Simulation summary

At the DFT (r2SCAN) level, Tm2Au2Sn in P42/mnm, tetragonal shows a superconducting gap without 4f moments of 0.025 meV, a London penetration depth without 4f moments of 71 nm, a coherence length without 4f moments of 3300 nm, a Sommerfeld coefficient with phonon enhancement of 4.8 mJ/(K² mol of formula units), a states of both spins at Fermi level of 0.29 per eV per atom and a plasma energy of 3.3 eV.
According to DFT (r2SCAN), Er3Ni6Ga2 in Im-3m, cubic has a superconducting gap without 4f moments of 0.082 meV, a London penetration depth without 4f moments of 110 nm, a coherence length without 4f moments of 390 nm, a Sommerfeld coefficient with phonon enhancement of 22 mJ/(K² mol of formula units), a states of both spins at Fermi level of 0.59 per eV per atom and a plasma energy of 2.2 eV.